Formula  Space group  Functional  Volume [Å³ per atom]
tetragonal Ti$_2$Ru  I4/mmm  PET-OMat-S (machine-learned potential)  15.3
Nb12SeS3  Fm-3  PBEsol  15.8
monoclinic ordered AgInS$_{0.5}$TeSe$_{0.5}$  C2  vdW-DF2  33.7
orthorhombic AuAg  Pmma  r²SCAN  17.4